r2SCAN+D3(BJ) predicts that SnInTe (R-3m) has an a-axis length of 4.455 Å, a cell length c of 37.70 Å, a crystallographic density D_x of 5.552 g/cm³ and an average nearest-neighbor distance ⟨d_NN⟩ of 2.814 Å. rev-vdW-DF2 gives V2MnO2F8 (C2/m) (pressure: 1 GPa) an a-axis length of 8.447 Å, a lattice parameter b of 6.546 Å, a cell length c of 7.267 Å, a crystallographic density D_x of 3.127 g/cm³, an average nearest-neighbor distance ⟨d_NN⟩ of 1.781 Å and an average of the 6 shortest interatomic distances from the Mn site of 2.050 Å. r2SCAN+D3(BJ) gives AgTe2O5 (C2/c) an a-axis length of 12.55 Å, a lattice parameter b of 5.331 Å, a cell length c of 7.823 Å, a crystallographic density D_x of 6.174 g/cm³, an average nearest-neighbor distance ⟨d_NN⟩ of 1.921 Å and a conventional unit cell angle β of 114.4 degrees. HSE gives Mg4ZnSeTe4 (Cm) (+1.5% biaxial strain in the (001) plane) an a-axis length of 14.98 Å, a lattice parameter b of 4.516 Å, a cell length c of 10.87 Å, a crystallographic density D_x of 3.947 g/cm³, an average nearest-neighbor distance ⟨d_NN⟩ of 2.682 Å and a shortest Zn nearest-neighbour distance of 2.504 Å.